Calculated properties

ordered Cs0.25Rb0.75O (C2)
functional: revPBE
remark: doubtful: it includes the strain energy of another functional's geometry
energy of mixing from CsO and RbO in the Immm structure: 3.161 meV/atom